Crystal, Method, Bulk elastic modulus [GPa], experiment
bcc sodium, MS2, 8, bulk modulus = 6.8 GPa (300 K)